Simulation summary

r2SCAN+rVV10 predicts that Na2SrP2S6·8H2O (space group C2/c) has a hole mass (at 2° from [101]) of 5.8 m_e, a hole mass (at 5° from [10−1]) of 15 m_e and a hole mass (along b) of 17 m_e.
r2SCAN+rVV10 predicts that Br6Cs2KTl3 (space group C2/m) has a hole mass (along b) of 1.1 m_e, a hole mass (along c) of 1.7 m_e and a hole mass (along a) of 22 m_e.
r2SCAN+rVV10 gives YInI6 (space group C2) a hole mass (at 4° from [101]) of 0.69 m_e, a hole mass (at 4° from [10−1]) of 2.6 m_e and a hole mass (along b) of 3.5 m_e.
r²SCAN predicts that BeCsF3 (space group Pnma) has a hole mass (along b) of 5.2 m_e, a hole mass (along a) of 14 m_e and a hole mass (along c) of 29 m_e.